Calculated properties

With DFT-LDA, we obtain for O8 Si2 Sn1 Zr1 (I-4) (+3% (001) biaxial strain, out-of-plane dimension fixed) a CBM effective mass of 0.44 mₑ. With GGA-PBEsol, we obtain for Ti2 Zn1 Zr2 (Cmmm) (at the lattice parameters of Zr2Ti2Ag) a near-Fermi-level density of states (DOS, window half-width ≈ 0.2 eV) of 1.206 states/eV per atom, a Voigt–Reuss–Hill shear modulus of 33.67 GPa, a VRH Young's modulus of 90.42 GPa, a VRH Poisson's ratio of 0.343, a longitudinal sound speed in the polycrystalline material of 4.818 km s⁻¹ and a transverse acoustic velocity vT in polycrystalline form of 2.358 km s⁻¹.